PBE0-D3(BJ)//ωB97X-D3(BJ) gives the EI fragmentation Se(SiH3)Cl + e⁻ → [SiH3]⁺ + SeCl + 2e⁻ (gas phase) (remark: not checked against measurements) an Eth (thermochemical, 0 K) of 11.15 eV.
r²SCAN ΔSCF on HSE06 geometries predicts that an O atom (bonded to 2 Si at 1.61 Å with an angle of 138°; 5.4 Å into the amorphous SiO2 from the interface at the C face (000-1) of 4H-SiC) in a stack of SiO2 on 4H-SiC(0001) and (000-1) (model 2) (remark: atoms' shifts narrowly missed their lab check; one small model of the interface) has a ΔBE(O 1s) vs. the amorphous SiO2 interior mean of -0.15 eV.
scalar-relativistic CCSD(T) predicts that an isolated pair of neutral K and Sn atoms (lowest electronic state found, relative to the separate atoms) (remark: not checked against measurements) has a pair potential V(r) at r = 1.3 Å of 52.92 eV, a pair potential V(r) at r = 1.4 Å of 36.85 eV, a pair potential V(r) at r = 1.5 Å of 25.75 eV, a pair potential V(r) at r = 1.6 Å of 18.10 eV, a pair potential V(r) at r = 1.8 Å of 9.138 eV and a pair potential V(r) at r = 2 Å of 4.678 eV.
rev-vdW-DF2 predicts that cyclo[CH2CH2CH2CH2CH2](ads) on TiSi(210) (Si-terminated, axis convention b < c < a) has a max. C-C bond length (adsorbate) of 1.55 Å.